Computed values

PBE0@PBE run on ordered Sn0.5Si0.5O2 (C2221, #20), (110) face, 15.8-Å-thick slab finished: electron affinity (EA) = 5.01 eV